When Au migration by the vacancy mechanism in TaSi2 in P6222 (on Si's site, paired with a vacancy of Si) is calculated with r2SCAN (remark: this method missed its lab check), the Q at fixed vacancy concentration is 0.85 eV.

When vacancy-assisted Ti migration in MoSi2 (molybdenum silicide) in I4/mmm, No. 139 (substitutional on the Mo site, paired with V_Mo) is calculated with RPBE on r2SCAN geometries (remark: the same calculation in r2SCAN missed its lab check; may not be converged with the cell's size; a structure wasn't relaxed in its final electronic state; an upper bound), the Q at fixed vacancy concentration is 5.67 eV.

We ran PBEsol on r2SCAN geometries on Y migration by the vacancy mechanism in NiSi in Pnma (on Ni's site, paired with a vacancy of Ni, axes b < a < c) (remark: the same calculation in r2SCAN missed its lab check) and found that its Q at fixed vacancy concentration is 0.47 eV.

We ran r2SCAN on vacancy-assisted Ru migration in VN (vanadium nitride) in P-6m2, No. 187 (on the V sublattice, in a pair with one V vacancy) (remark: this method missed its lab check) and found that its Q at fixed vacancy concentration is 2.30 eV.

We ran RPBE on r2SCAN geometries on Si migration by the vacancy mechanism in NiAl in Pm-3m (on Al's site, paired with a vacancy of Al) (remark: the same calculation in r2SCAN missed its lab check; an upper bound) and found that its Q at fixed vacancy concentration is 1.58 eV.

We ran RPBE on r2SCAN geometries on vacancy-assisted Co migration in TaN (tantalum nitride) in P-6m2, No. 187 (substitutional on the Ta site, paired with V_Ta) (remark: the same calculation in r2SCAN missed its lab check) and found that its Q at fixed vacancy concentration is 2.32 eV.

When vacancy-assisted W migration in Ti5Si3 (titanium silicide) in P6_3/mcm, No. 193 (substitutional on the Ti site, paired with V_Ti) is calculated with RPBE on r2SCAN geometries (remark: the same calculation in r2SCAN missed its lab check), the Q at fixed vacancy concentration is 2.86 eV.

When vacancy-assisted Na migration in ZrN (zirconium nitride) in Fm-3m, No. 225 (substitutional on the Zr site, paired with V_Zr) is calculated with PBEsol on r2SCAN geometries (remark: the same calculation in r2SCAN missed its lab check), the Q at fixed vacancy concentration is 3.98 eV.

We ran optB86b-vdW on r2SCAN geometries on Ag migration by the vacancy mechanism in CoSi2 in Fm-3m (on Si's site, paired with a vacancy of Si) (remark: the same calculation in r2SCAN missed its lab check; a structure wasn't relaxed in its final electronic state; an upper bound) and found that its Q at fixed vacancy concentration is 0.69 eV.

We ran optB86b-vdW on r2SCAN geometries on Co migration by the vacancy mechanism in V2AlC in P63/mmc (on Al's site, paired with a vacancy of Al) (remark: the same calculation in r2SCAN missed its lab check) and found that its Q at fixed vacancy concentration is 0.89 eV.

We ran r2SCAN on vacancy-assisted Ag migration in RuAl intermetallic in Pm-3m, No. 221 (substitutional on the Ru site, paired with V_Ru) (remark: this method missed its lab check; an upper bound) and found that its Q at fixed vacancy concentration is 2.12 eV.

When vacancy-assisted Mn migration in Mo2N (molybdenum nitride) in I4_1/amd, No. 141 (substitutional on the Mo site, paired with V_Mo) is calculated with optB86b-vdW on r2SCAN geometries (remark: the same calculation in r2SCAN missed its lab check; the host's order may not be its lowest; the perfect host can distort, which makes this less sure; may not be converged with the cell's size; a lower path may be missing), the Q at fixed vacancy concentration is 2.56 eV.